Simulation summary

AlMe3 adsorbed on bare monoclinic HfO2(001), coverage 0.95 per nm², reacted: split into AlC2H6 (on Hf and O) and CH3 (on Hf), 1 Al-C bond opened by ωB97M-V//r²SCAN+rVV10 (remark: not checked against measurements; counts from the monomer, though the vapour can be largely dimers; the surface is metastable, as it has a lower form; other products may be lower) → ΔE$_{ads}$, reactive, from the gas phase (exothermic < 0) -3.85 eV
AlCl₃ on clean monoclinic ZrO₂(001), coverage 0.93 per nm², reacted: split into AlCl2 (on O and Zr) and Cl (on Zr), 1 Al-Cl bond opened by RPBE-D3//r²SCAN+rVV10 (remark: not checked against measurements; counts from the monomer, though the vapour can be largely dimers; the surface is metastable, as it has a lower form; other products may be lower) → ΔE$_{ads}$, reactive, from the gas phase (exothermic < 0) -3.91 eV
CF$_{2}$ on clean CoSi$_{2}$(111) with a Si-Co-Si trilayer termination, coverage 0.91 per nm², reacted: split into CF (on Co and Si) and F (on Si), 1 C-F bond opened by r²SCAN+rVV10 (remark: not checked against measurements; other products may be lower) → ΔE$_{ads}$, reactive, from the gas phase (exothermic < 0) -3.52 eV
GaMe3 adsorbed on bare α-MoO3(010), coverage 0.77 per nm², reacted: split into GaCH3 (on O) and C2H6 (unbound), 2 Ga-C bonds opened and 1 C-C bond formed by RPBE-D3//r²SCAN+rVV10 (remark: not checked against measurements; electrons probably enter the slab's conduction band, so it's sensitive to the cell and method; other products may be lower) → ΔE$_{ads}$, reactive, from the gas phase (exothermic < 0) -1.61 eV
SiF2 adsorbed on amorphous SiO2 with 4.1 OH per nm², coverage 0.69 per nm², reacted: its Si on 1 O and 1 Si, inserted into a surface bond, and in the surface 1 Si-O bond opened by RPBE-D3//r²SCAN+rVV10 (remark: the same calculation in r2SCAN+rVV10 missed its lab check; one small patch, and a learned potential made the glass; the surface is metastable, as it has a lower form; other products may be lower) → ΔE$_{ads}$, reactive, from the gas phase (exothermic < 0) -1.40 eV
SF$_{6}$ adsorbate on a distorted, bare cubic TaN(100) slab, coverage 0.65 per nm², reacted: split into SF2 (on Ta) and 4 × F (on Ta), 4 S-F bonds opened by r²SCAN+rVV10 (remark: this method missed its lab check; the thin slab distorts; the surface is metastable, as it has a lower form) → ΔE$_{ads}$, reactive, from the gas phase (exothermic < 0) -11.34 eV
acetic acid adsorbed on Si(100)-(2×1), with one NH2 and one H on each dimer, and every NH2 on the same side of the row, coverage 0.85 per nm², reacted: 1 of its O on 1 Si, 1 of its C on 1 Si, inserted into a surface bond, and in the surface 1 Si-Si bond opened by r²SCAN+rVV10 (remark: not checked against measurements; other products may be lower) → ΔE$_{ads}$, reactive, from the gas phase (exothermic < 0) -0.99 eV
F2 adsorbed on TiN(111), with a full layer of NH in the places of the next N, coverage 1.08 per nm², reacted: split into 2 × F (on Ti), 1 F-F bond opened by vdW-DF2 (remark: not checked against measurements; an idealized termination) → ΔE$_{ads}$, reactive, from the gas phase (exothermic < 0) -7.62 eV
BuNH2 adsorbed on hydroxylated anatase TiO2(001), with 4.7 terminal OH per nm², coverage 0.78 per nm², reacted: C4H12N (with H from the surface, unbound) by RPBE-D3//r²SCAN+rVV10 (remark: not checked against measurements; the real surface's reconstruction is left out; other products may be lower) → ΔE$_{ads}$, reactive, from the gas phase (exothermic < 0) -1.42 eV
EtCOOH adsorbed on Ir(111), with a quarter layer of O in fcc hollows (2×2), coverage 0.98 per nm², reacted: split into C3H5O (on Ir and O) and OH (on Ir), 1 C-O bond opened by rev-vdW-DF2 (remark: not checked against measurements; other products may be lower) → ΔE$_{ads}$, reactive, from the gas phase (exothermic < 0) -1.26 eV
AlHMe2 adsorbed on bare W(110), coverage 0.88 per nm², reacted: split into AlCH4 (on W) and CH3 (on W), 1 Al-C bond opened by r²SCAN+rVV10 (remark: this method missed its lab check; counts from the monomer, though the vapour can be largely dimers; other products may be lower) → ΔE$_{ads}$, reactive, from the gas phase (exothermic < 0) -3.92 eV
PH$_{3}$ adsorbed on the clean Rh(111) surface, coverage 1.01 per nm², reacted: split into PH (on Rh) and 2 × H (on Rh), 2 P-H bonds opened by rev-vdW-DF2 (remark: the same calculation in r2SCAN+rVV10 missed its lab check; other products may be lower) → ΔE$_{ads}$, reactive, from the gas phase (exothermic < 0) -3.22 eV
InMe3 adsorbed on fluorinated wurtzite ZnO(10-10), with 11.9 F per nm², coverage 0.75 per nm², reacted: split into InC2H6 (on F and O) and CH3 (on Zn), 1 In-C bond opened by rev-vdW-DF2//r²SCAN+rVV10 (remark: not checked against measurements; the surface is metastable, as it has a lower form; other products may be lower) → ΔE$_{ads}$, reactive, from the gas phase (exothermic < 0) -1.59 eV
SiMeCl3 adsorbed on bare Co(0001), coverage 1.19 per nm², reacted: split into SiCH3Cl (on Co) and 2 × Cl (on Co), 2 Si-Cl bonds opened by rev-vdW-DF2 (remark: the same calculation in r2SCAN+rVV10 missed its lab check; other products may be lower) → ΔE$_{ads}$, reactive, from the gas phase (exothermic < 0) -2.27 eV
SiHMe3 adsorbed on bare amorphous InGaZnO4, coverage 0.86 per nm², reacted: split into SiC3H9 (on O) and H (on O), 1 Si-H bond opened by rev-vdW-DF2//r²SCAN+rVV10 (remark: not checked against measurements; electrons probably enter the slab's conduction band, so it's sensitive to the cell and method; one small patch, and a learned potential made the glass; other products may be lower) → ΔE$_{ads}$, reactive, from the gas phase (exothermic < 0) -2.00 eV
SiMe3Cl adsorbed on bare Cu2O(111), coverage 0.81 per nm², reacted: split into SiC3H9 (on Cu and O) and Cl (on Cu), 1 Si-Cl bond opened by r²SCAN+rVV10 (remark: not checked against measurements; other products may be lower) → ΔE$_{ads}$, reactive, from the gas phase (exothermic < 0) -2.09 eV
MoF$_{6}$ adsorbed on a β-Si$_{3}$N$_{4}$(0001) surface terminated with 6.0 NH$_{2}$ nm⁻² and 6.0 NH nm⁻², coverage 0.67 per nm², reacted: split into MoNH2F5 (with NH2 from the surface, unbound) and F (on Si), 1 Mo-F bond opened by rev-vdW-DF2//r²SCAN+rVV10 (remark: not checked against measurements; other products may be lower) → ΔE$_{ads}$, reactive, from the gas phase (exothermic < 0) -1.30 eV
Br2 adsorbed on bare Mo(110), coverage 0.89 per nm², reacted: split into 2 × Br (on Mo), 1 Br-Br bond opened by vdW-DF2 (remark: the same calculation in r2SCAN+rVV10 missed its lab check) → ΔE$_{ads}$, reactive, from the gas phase (exothermic < 0) -4.89 eV
Cl$_{2}$ adsorbed on the clean Ta(110) surface, coverage 0.81 per nm², reacted: split into 2 × Cl (on Ta), 1 Cl-Cl bond opened by RPBE (remark: the same calculation in r2SCAN+rVV10 missed its lab check) → ΔE$_{ads}$, reactive, from the gas phase (exothermic < 0) -5.88 eV
Ta(NMe2)5 adsorbed on amorphous Al2O3 with 7.2 OH per nm², coverage 0.45 per nm², reacted: TaC10H31N5 (with H from the surface, on O) by ωB97M-V//r²SCAN+rVV10 (remark: not checked against measurements; one small patch, and a learned potential made the glass; the surface is metastable, as it has a lower form; other products may be lower) → ΔE$_{ads}$, reactive, from the gas phase (exothermic < 0) -2.12 eV
GaMe3 adsorbed on Si0.5Ge0.5(100)-(2×1), with one H on each dimer atom, coverage 0.82 per nm², reacted: split into GaC2H6 (on Ge) and CH3 (on Si), 1 Ga-C bond opened by RPBE-D3//r²SCAN+rVV10 (remark: not checked against measurements; one random arrangement of the alloy; other products may be lower) → ΔE$_{ads}$, reactive, from the gas phase (exothermic < 0) -0.77 eV
Co2(CO)8 adsorbed on bare Cu(111), coverage 1.14 per nm², reacted: split into 2 × CoC4O4 (on Cu), 1 Co-Co bond opened by rev-vdW-DF2 (remark: the same calculation in r2SCAN+rVV10 missed its lab check; other products may be lower) → ΔE$_{ads}$, reactive, from the gas phase (exothermic < 0) -2.48 eV
F2 adsorbed on AlN(0001), with NH2 on three in four of the top Al atoms and NH3 on the rest, coverage 1.00 per nm², reacted: split into HF (with H from the surface, unbound) and F (on Al), 1 F-F bond opened by HSE06-D3//r²SCAN+rVV10 (remark: not checked against measurements; the slab has an unscreened polarization field) → ΔE$_{ads}$, reactive, from the gas phase (exothermic < 0) -5.37 eV
AlMe3 adsorbed on GaAs(100)-(2×2), ending in As-S pairs, coverage 0.78 per nm², reacted: split into AlC2H6 (on As and S) and CH3 (on As), 1 Al-C bond opened by r²SCAN+rVV10 (remark: not checked against measurements; counts from the monomer, though the vapour can be largely dimers; other products may be lower) → ΔE$_{ads}$, reactive, from the gas phase (exothermic < 0) -1.63 eV